Simulation summary

A (001)-oriented surface of cubic nickel diantimonide (NiSb2) in Pa-3 (6.2 Å thick film) was studied in BEEF-vdW, where its electronic density of states near the Fermi level (within about 0.2 eV) equals 0.336 states/eV per atom.

Within GGA-PBEsol, a (100) film of Pd7Ni5 (about 11 Å thick, with Co for the outermost Ni) is found to have an electronic density of states near the Fermi level (within about 0.2 eV) of 1.534 states/eV per atom, a spin polarization P close to the Fermi level of -68.62 % and a maximum local spin moment of 2.090 μ_B.

Au3Cu in I4/mmm was studied in r²SCAN (remark: doubtful), where its electronic density of states near the Fermi level (within about 0.2 eV) equals 0.242 states/eV per atom.

Within optB88-vdW, a (10-10)-oriented film of Al6PdLa2 (ca. 10 Å thick, in the ordered crystal's own setting) is found to have an electronic density of states near the Fermi level (within about 0.2 eV) of 0.492 states/eV per atom.

Within N12, a (001)-oriented surface of orthorhombic Sn2Ni8Sb in Immm (10.9 Å thick film) is found to have an electronic density of states near the Fermi level (within about 0.2 eV) of 0.727 states/eV per atom.

A (110)-oriented surface of monoclinic SnIn2Ag8 in C2/m (8.1 Å thick film) was studied in MGGAC, where its electronic density of states near the Fermi level (within about 0.2 eV) equals 0.314 states/eV per atom.

Within r2SCAN+SOC, a (100)-oriented surface of tetragonal Sn2Ru2Mg in P4/mbm (3.7 Å thick film) (remark: doubtful) is found to have an electronic density of states near the Fermi level (within about 0.2 eV) of 0.679 states/eV per atom.

A (100)-oriented surface of tetragonal SnAg2 in I4/mmm (9.1 Å thick film) was studied in GGA-PBEsol, where its electronic density of states near the Fermi level (within about 0.2 eV) equals 0.320 states/eV per atom.

Within GGA-PBEsol, a (101)-oriented surface of tetragonal PdNb2 in I4/mcm (6.0 Å thick film) is found to have an electronic density of states near the Fermi level (within about 0.2 eV) of 1.108 states/eV per atom.

A (010)-oriented surface of orthorhombic ZnTi2Ge3 in Amm2 (3.7 Å thick film) was studied in AM05, where its electronic density of states near the Fermi level (within about 0.2 eV) equals 0.926 states/eV per atom.

A (100)-oriented surface of tetragonal NbHf3CN2 in I4mm (6.7 Å thick film) was studied in r²SCAN, where its electronic density of states near the Fermi level (within about 0.2 eV) equals 0.417 states/eV per atom.

A (010)-oriented surface of monoclinic AlZn3Ca2 in Cm (8.9 Å thick film) was studied in HSE, where its electronic density of states near the Fermi level (within about 0.2 eV) equals 0.461 states/eV per atom.

Within r²SCAN, a (001)-oriented surface of monoclinic In2ZnAg4 in C2/m (14.6 Å thick film) (remark: doubtful) is found to have an electronic density of states near the Fermi level (within about 0.2 eV) of 0.323 states/eV per atom.

L12 SnPt3 was studied in WC, where its electronic density of states near the Fermi level (within about 0.2 eV) equals 0.312 states/eV per atom and its Fermi-surface average of vF equals 3.056 10⁵ m/s.

hexagonal InCuCa in P-62m was studied in r²SCAN, where its electronic density of states near the Fermi level (within about 0.2 eV) equals 0.517 states/eV per atom.

Within r²SCAN, a (110)-oriented surface of tetragonal Pt5Cr in P4/mmm (3.8 Å thick film) is found to have an electronic density of states near the Fermi level (within about 0.2 eV) of 1.136 states/eV per atom, a spin polarization P close to the Fermi level of 19.87 % and a maximum local spin moment of 3.649 μ_B.